amorphous InGaZnO4 with a low mass density of 5.24 g cm⁻³, O atom (bonded to 2 In and 2 Zn; 3.93 Å from the defect) at interstitial H (charge -1; as a hydroxyl; nearest metals In at 2.6 Å, Zn at 2.6 Å, Ga at 3.0 Å, Ga at 3.0 Å and Ga at 3.1 Å) | HSE06 on r²SCAN geometries (remark: such values missed their lab check; a learned potential made the glass; metals trap two of the electrons, and in HSE06 such forms are almost never as stable as charge +1) | ¹⁷O NMR quadrupolar coupling parameter C_Q: -1.43 MHz